Computed values

Task: estimate the r2SCAN meta-GGA result for Mg₃In₈ (C2/m).
Answer: ΔHf -0.07 eV/atom